| crystal | symmetry | system | method | result |
|---|---|---|---|---|
| TiGe2O6 | C2/c | - | r²SCAN | O rms vibrational amplitude per axis at 0 K 6.1 pm; O rms vibrational amplitude per axis at room temperature 11.0 pm; Ti rms vibrational amplitude per axis at 0 K 3.9 pm; Ti rms vibrational amplitude per axis at room temperature 7.3 pm; Ge rms vibrational amplitude per axis at 0 K 3.7 pm; Ge rms vibrational amplitude per axis at room temperature 8.0 pm |
| Ba4Zn3F14 | P-62m | electrons | HSE06 + spin-orbit coupling | max. power factor/τ (T = 300 K) 3.1 ×10¹⁰ W/(m K² s); max. power factor/τ (T = 600 K) 8.5 ×10¹⁰ W/(m K² s); max. power factor/τ (T = 900 K) 15 ×10¹⁰ W/(m K² s) |